Simulation summary

1. SnPb$_{2}$SiO$_{8}$ [Cmmm]: TM (remark: doubtful: it includes the strain energy of another functional's geometry) formation energy -1.5 eV/atom
2. WNbTi₂N₂ [P4mm, #99]: hybrid DFT (HSE06) formation energy -0.5 eV/atom